Simulation summary

| compound | case | theory | remark | decadic logarithm of the reactive sticking coefficient at 300 °C in the absence of blocking by the layer |
|---|---|---|---|---|
| reaction RuCp2* → Ru(cyclo[CCHCHCHCH])(Cp)* + H* on Ru(10-15) precovered with 1.8 (Cp) per nm² | surface cell area 1.69 nm² | harmonic transition-state theory on RPBE//rev-vdW-DF2 | may be too fast, as any rise to the separated fragments isn't counted | -12.3 |